Calculated properties

## h-BN (space group P63/mmc), C on B's site next to N on B's site, at the measured lattice, charge 0, spin 1/2, about C1 symmetry, nucleus: B with 3 N at 1.43 to 1.44 Å, 2.42 Å from the atom with the most spin, the higher in isotropic coupling's size of 2 such
PBEsol on HSE06 geometries results
¹¹B Fermi contact term A_iso: 15.8 MHz
¹¹B anisotropic hyperfine constant b (A∥ = a + 2b): 2.59 MHz
C_Q(¹¹B): 3.32 MHz
atomic spin population (Voronoi partitioning): 0.018 electrons

## wurtzite AlN (space group P63mc), Li on Al's site, charge +1, spin 3/2, about C3v symmetry, nucleus: N with 4 Al at 1.88 to 1.90 Å, 2.93 Å from the atom with the most spin, mean of 6 alike
DD-PBE0 on HSE06 geometries results
isotropic part of the nitrogen-14 hyperfine tensor: 0.77 MHz
¹⁴N dipolar HFCC A_dip (A∥ = A_iso + 2A_dip): 0.85 MHz
¹⁴N nuclear quadrupole coupling constant: 0.20 MHz
atomic spin population (Voronoi partitioning): 0.043 electrons

## (101) surface of α-cristobalite SiO2 with 4.9 Q³ silanols/nm², band of the C-C stretch of CH3 bonded to C (mixed with the N-C stretch of CH3 bonded to N; the higher in wavenumber of 2 such; 3 modes per cell) at the reacting site after the step O-H* + Hf(NEtMe)4 → O-Hf(NEtMe)3* + HNEtMe, 1.6 nm² cell
r2SCAN+rVV10 results
remark: not checked against measurements; the product may have lower forms
absolute IR intensity A per cell (E-field perpendicular to the surface): 210 km/mol

## anatase (TiO2), N incorporated on the O sublattice neighboring N incorporated on the O sublattice, charge +1, spin 1/2, about Cs symmetry, nucleus: N with 1 N at 1.31 Å and 3 Ti at 2.05 to 2.23 Å, part of the defect and with the most spin
DD-PBE0 on HSE06 geometries results
remark: this charge is never the stable one
isotropic part of the nitrogen-14 hyperfine tensor: 8.23 MHz
¹⁴N dipolar HFCC A_dip (A∥ = A_iso + 2A_dip): 17.8 MHz
¹⁴N nuclear quadrupole coupling constant: -2.21 MHz
atomic spin population (Voronoi partitioning): 0.361 electrons

## α-Al2O3 (space group R-3c), W incorporated on the Al sublattice, net spin 3 μB at charge 0 and 2 μB at charge -1
hybrid DFT (HSE06) results
remark: a lower state was found
transition level ε(0/1−) measured from the VBM: 7.15 eV
transition level ε(0/1−) measured down from the CBM: 0.97 eV

## gaseous InOI, name: iodooxoindium
binary-encounter-Bethe (BEB) theory on G0W0 levels//ωB97X-D3(BJ) results
remark: not checked against measurements
rate coefficient for ionization by electron impact (Maxwell–Boltzmann distribution, k_BT_e = 2 eV): 4.5e-16 m³/s
rate coefficient for ionization by electron impact (Maxwell–Boltzmann distribution, k_BT_e = 3 eV): 3.3e-15 m³/s
rate coefficient for ionization by electron impact (Maxwell–Boltzmann distribution, k_BT_e = 5 eV): 1.9e-14 m³/s
rate coefficient for ionization by electron impact (Maxwell–Boltzmann distribution, k_BT_e = 10 eV): 8.8e-14 m³/s

## 4H-SiC (space group P6_3mc), Cl incorporated on the C sublattice neighboring Sc incorporated on the Si sublattice, in its lowest form at each charge
DFT (r2SCAN) results
remark: not checked against measurements
lowest eigenvalue of the elastic dipole tensor in charge state 0 (positive for lattice expansion): 15.7 eV
middle principal value of the elastic dipole tensor P_ij at q = 0 (positive = expands the crystal): 35.6 eV
largest principal value of the elastic dipole tensor in charge state 0 (positive for lattice expansion): 39.0 eV

## the reaction Ir(CH2CHCH2)(CO)3(g) + 1/4 N2H4(g) → Ir(s) + 3/2 C2H2(g) + 3 CO(g) + 3/2 H2(g) + 1/4 N2(g)
RPBE//rev-vdW-DF2 results
remark: this method missed its lab check, putting depositions too far uphill
electronic contribution to the reaction energy: 4.93 eV
Gibbs reaction energy at 200 °C, all gases at 1 bar each: 1.03 eV
Gibbs reaction energy at 300 °C, all gases at 1 bar each: 0.34 eV
Gibbs reaction energy at 400 °C, all gases at 1 bar each: -0.36 eV

## gaseous BaS, name: barium monosulfide
binary-encounter-Bethe (BEB) theory on G0W0 levels//ωB97X-D3(BJ) results
remark: this method missed its lab check; too low, as an outer core shell is left out
total electron-impact ionization cross section at the peak: 17.4 Å²

## surface-bound MoBr3 on silicon-terminated Mo5Si3(110)
detailed balance with unit sticking on RPBE//rev-vdW-DF2 results
remark: the same calculation in rev-vdW-DF2 missed its lab check on binding energies
common logarithm of the desorption rate coefficient k_des in s⁻¹ at 200 °C: -17.3
common logarithm of the desorption rate coefficient k_des in s⁻¹ at 300 °C: -11.0
common logarithm of the desorption rate coefficient k_des in s⁻¹ at 400 °C: -6.6

## amorphous InGaZnO4 of low density (5.53 g/cm³), O atom (bonded to 2 Ga and 1 Zn; 2.80 Å from the defect) at two interstitial H from a split H2 (charge 0; as one H on metal and a hydroxyl; the metals nearest to either H are Zn at 1.6 Å, Ga at 2.4 Å, Zn at 2.5 Å, Ga at 2.6 Å and Zn at 2.7 Å)
LAK on r2SCAN geometries results
remark: such values missed their lab check; a learned potential made the glass
¹⁷O quadrupole coupling C_Q (eQV_zz/h): -4.74 MHz

## amorphous In-Ga-Zn oxide (In:Ga:Zn = 2:3:1), O atom (bonded to 1 In and 2 Ga; 1.73 Å from the defect) at an O vacancy holding two H (charge +2; as one H on metal and a hydroxyl; the missing O was bonded to 1 In and 2 Ga; nearest metals Ga at 1.8 Å, In at 2.2 Å, Ga at 2.5 Å, Ga at 3.4 Å and Ga at 3.8 Å)
DFT (r2SCAN) results
remark: such values missed their lab check; a learned potential made the glass
¹⁷O quadrupole coupling C_Q (eQV_zz/h): -3.40 MHz
EFG tensor asymmetry: 0.47

## one H sitting in an O vacancy of amorphous In-Sn oxide having In:Sn = 9:1, mean over sites
DFT (r2SCAN) results
remark: a learned potential made the glass; not checked against measurements; in r2SCAN it would probably ionise first at most sites
minimum one-step migration barrier of H from a metal cation to a lattice oxygen, giving OH, in the +1 charge state: 1.28 eV
E_a,min of a single metal-to-metal H hop, q = +1: 1.43 eV

## monoclinic HfO2(-111) hydroxylated to 2.3 bridged and 2.3 terminal OH groups/nm², N atom (bonded to 2 H and C, and to Hf of the surface; donating an H bond to O) of intact adsorbed MeNH2, coverage 0.76 per nm²
r2SCAN+rVV10 results
minimum N–H bond length: 1.02 angstrom
longest N-H bond distance: 1.03 angstrom
d_N-C: 1.47 angstrom
N–Hf bond length to the surface: 2.35 angstrom
H···O distance as donor D in D–H···O: 1.90 angstrom
vertical distance above the highest heavy atom of the adsorbate-free surface: 0.5 angstrom

## zinc-blende ZnS (space group F-43m), C interstitial
DD-RSH-CAM results
remark: a lower state may be missing; a charge may not be stable; this method missed its lab check
transition level ε(4+/3+) measured from the VBM: 0.23 eV
transition level ε(4+/3+) measured down from the CBM: 3.87 eV
transition level ε(3+/2+) measured from the VBM: 0.95 eV
transition level ε(3+/2+) measured down from the CBM: 3.15 eV
transition level ε(2+/1+) measured from the VBM: 1.06 eV
transition level ε(2+/1+) measured down from the CBM: 3.04 eV

## zinc-blende CdTe, Pd interstitial
hybrid DFT (HSE06) results
remark: a lower state may be missing; this method missed its lab check on levels
zero-phonon transition energy for electron capture by the q = +1 defect: 1.34 eV
d_FC (electron capture, initial charge state +1): 0.20 eV
average phonon energy for electron capture in charge state +1: 15 meV
S (Huang–Rhys, lower bound) for e⁻ capture at q = +1: 13.1
classical NMP barrier (e⁻ capture, initial charge state +1): 1.66 eV
peak photon energy emitted if electron capture by the +1 charge state is radiative: 1.14 eV